Simulation summary

Ba3Sr2Sb3 [P63/mcm], neutral Sb vacancy, 32-atom cell, from the pure elements by MACE-MPA-0 (machine-learned potential) → defect formation enthalpy ΔH_f 3.2 eV